Computed values

RPBE//r2SCAN+rVV10 run on 2×1-reconstructed silicon (001) surface passivated with chlorine, reaction GeCl2(g) + Cl* → GeCl3* (insertion in a surface bond) at a surface Si atom, in-plane supercell area of 2.36 nm² (remark: not checked against measurements) finished: adsorption energy before reaction (negative if bound) = 0.15 eV, reaction energy (from the separated reactants to the product) = 1.04 eV